Task: estimate the r²SCAN+rVV10 result for HfSiO4(101) (I41/amd) on top of Nb(110) (Im-3m) (remark: this method missed its lab check).
Answer: film-normal component of the film material's bulk static dielectric tensor 11.4 and optical dielectric constant of the film's bulk crystal along the film normal 3.77

Task: estimate the r2SCAN result for crystalline MoW deposited on a-ZrO2 (remark: a learned potential made the glass).
Answer: vacuum WF of the gate electrode with the dielectric removed 4.159 eV and ideal work of separation with unrelaxed surfaces 3.220 J m⁻²

Q: What does HSE06 + spin-orbit coupling give for the InAlAs (75% In)/InAsP (56.25% P) heterojunction on a (110) AlAs0.4375Sb0.5625 substrate?
A: The conduction band lineup (InAs0.4375P0.5625 measured from In0.75Al0.25As) is -0.082 eV, the valence band lineup (In0.75Al0.25As measured from InAs0.4375P0.5625) is 0.103 eV, the calculated band gap Eg of In0.75Al0.25As is 0.871 eV and the calculated band gap Eg of InAs0.4375P0.5625 is 0.893 eV.

Q: What does HSE06 + spin-orbit coupling give for the Zn0.3125Cd0.6875Se0.875Te0.125/InP heterojunction on a (110) InP substrate (remark: this method failed a lab check: barrier for electrons)?
A: The conduction band lineup (InP measured from Zn0.3125Cd0.6875Se0.875Te0.125) is 0.104 eV.

Q: What does r²SCAN+rVV10 give for SiGe(110) (F-43m) on top of KHoS2(10-14) (R-3m)?
A: The W_sep is 0.65 J m⁻², the shortest nearest-neighbour distance across the interface is 2.28 Å and the interface dipole barrier is 1.65 eV.

Q: What does r²SCAN+rVV10 with HSE06 band edges give for I4/mcm Co2B(101) on Pm-3m Ca3SnO(110) (remark: this method failed a lab check: a barrier's change between two metals on one substrate)?
A: The electron injection barrier is 0.72 eV and the hole injection barrier is -0.48 eV.

Task: estimate the r²SCAN with HSE06 band edges result for β-Ga2O3(100) contacted by TiP (remark: this method failed its lab check).
Answer: electron injection barrier 0.15 eV and hole injection barrier 4.04 eV

Q: What does r²SCAN+rVV10 give for TiAl(101) (P4/mmm) on top of Nb3Pt(111) (Pm-3n)?
A: The W_sep is 4.14 J m⁻², the shortest nearest-neighbour distance across the interface is 2.50 Å and the Φ(TiAl) − Φ(Nb3Pt) is 0.44 eV.